Simulation summary

MgSnP2 in I-42d; HSE06; theoretical minimum direct band gap 2.14 eV